First-principles data

diffusion of the pair of substitutional P and a vacancy on Si sites in bulk fluorite CoSi2 | RPBE (remark: not checked against measurements) | E_m: 1.77 eV
rhodium aluminide (RhAl) (space group Pm-3m, No. 221), vacancy-assisted Ir migration, starting from Ir on Al's site and a vacancy of Al, whose lowest pair has Ir moved to Rh's site | optB86b-vdW on r2SCAN geometries (remark: not checked against measurements; an upper bound; activation energies built on it missed their lab check) | migration barrier in all three dimensions: 2.15 eV | highest transition-state energy among the impurity hops, referenced to the ground-state impurity–vacancy complex: 1.78 eV
diffusion of the pair of substitutional Cl and a vacancy on Ru sites along the Σ9 (221)[1-10] symmetric tilt grain boundary in CsCl-type RuAl | DFT (PBEsol) (remark: not checked against measurements) | migration energy barrier in the [1-10] direction: 2.87 eV | migration energy barrier in the [11-4] direction: 4.26 eV | lowest-direction migration energy relative to bulk: 0.51 eV | migration barrier in the easiest direction minus the bulk's, plus the segregation energy: -2.30 eV
vanadium mononitride (VN) (space group P-6m2, No. 187), vacancy-assisted Mn migration, on V's site, paired with a vacancy of V | PBEsol on r2SCAN geometries (remark: not checked against measurements; activation energies built on it missed their lab check) | barrier to migration parallel to the (001) plane: 2.41 eV | upper limit on the migration energy for diffusion in all three dimensions: 2.68 eV | highest transition-state energy among the impurity hops, referenced to the ground-state impurity–vacancy complex: 2.26 eV
niobium trialuminide (NbAl3) (space group I4/mmm, No. 139), vacancy-assisted Y migration, on Al's site, paired with a vacancy of Al | PBEsol on r2SCAN geometries (remark: not checked against measurements; activation energies built on it missed their lab check) | barrier to migration parallel to the (001) plane: 1.69 eV | upper limit on the migration energy for diffusion in all three dimensions: 2.34 eV | highest transition-state energy among the impurity hops, referenced to the ground-state impurity–vacancy complex: 1.69 eV
Nb4N3 (space group I4/mmm, No. 139), vacancy-assisted vanadium migration, on Nb's site, paired with a vacancy of Nb | optB86b-vdW on r2SCAN geometries (remark: not checked against measurements; activation energies built on it missed their lab check) | barrier to migration parallel to the (001) plane: 3.10 eV | upper limit on the migration energy for diffusion in all three dimensions: 4.04 eV | highest transition-state energy among the impurity hops, referenced to the ground-state impurity–vacancy complex: 3.01 eV
zirconium monocarbide (ZrC) (space group Fm-3m, No. 225), vacancy-assisted Cd migration, on Zr's site, paired with a vacancy of Zr | r2SCAN meta-GGA (remark: not checked against measurements; an upper bound; a lower path may be missing; activation energies built on it missed their lab check) | migration barrier in all three dimensions: 5.04 eV | highest transition-state energy among the impurity hops, referenced to the ground-state impurity–vacancy complex: 3.47 eV
tungsten silicide (WSi2) (space group I4/mmm, No. 139), Sb_i migration | optB86b-vdW on r2SCAN geometries (remark: not checked against measurements) | barrier to migration parallel to the (001) plane: 2.80 eV | upper limit on the migration energy for diffusion in all three dimensions: 3.74 eV